According to r2SCAN, ThScZrP2ON (R3m, No. 160) has an average volume per atom of 17.5 Å^3/atom.
At the r2SCAN+DMFT at 600 K with a fixed double counting level, LaFe5P3 (Cmcm, No. 63) (double counting: fixed, bands: r2scan, kelvin: 600) shows a magnetic-ion contribution to the states at the poorer edge of the DMFT gap (0 if there is no gap or a wide band sets it) of 0.00 %.
According to r2SCAN, HfRuB2 (Pnma, No. 62) has a crystallographic density D_x of 11.13 g/cm3, an energy above the convex hull of competing phases of 45 meV atom⁻¹, a cohesive energy of 7.04 eV atom⁻¹ and a Fermi-level density of states of 0.18 per eV per atom.
According to r2SCAN, HfNbNi2 (P4/nmm) has a heat of formation of -0.19 eV atom⁻¹.
Experiment gives the (0001) surface of Co (P63/mmc) a work function of 5.2 eV (single crystal, (0001) face, angle-resolved photoemission). At the r2SCAN level, a (0001)-oriented hcp Co surface (P63/mmc, No. 194) shows a work function φ of 5.00 eV.
At the r2SCAN+U level, the (100) surface of NaFe2SbO6 (Pbcm) shows an ionisation energy of 5.14 eV.
According to r2SCAN, RuSiO4 (Pmma, No. 51) has a crystallographic density D_x of 4.72 g/cm3, an energy above the convex hull of competing phases of 194 meV atom⁻¹ and a cohesive energy of 5.63 eV atom⁻¹.
At the r2SCAN level, ZnInHfN3 (Pm) shows an average volume per atom of 13.3 Å^3/atom.
According to r2SCAN, Cs2TiSe3 (Cmcm, No. 63) has a bulk modulus K of 22 GPa.
According to r2SCAN+U, CuMn2WO6 (P1, No. 1) has a heat of formation of -1.85 eV atom⁻¹.
At the HSE06 level, ZrNb2O6 (P21/c, No. 14) shows an average volume per atom of 12.0 Å^3/atom.
At the r2SCAN level, antiperovskite Mn3PtN (Pm-3m, No. 221) shows a G of 86 GPa and a Young's modulus E of 215 GPa.